Computed values

| crystal | symmetry | system | method | V–N nearest-neighbour bond length for charge -1 [Å] | Δr(V) from the lattice site, q = -1 [Å] | V–N nearest-neighbour bond length for charge -2 [Å] | Δr(V) from the lattice site, q = -2 [Å] |
|---|---|---|---|---|---|---|---|
| Ta3N5 | Cmcm, #63 | vanadium substitutional on tantalum, on the 8f site with 6 N neighbours at a mean 2.09 Å | DD-RSH-CAM | 1.86 | 0.13 | 2.03 | 0.06 |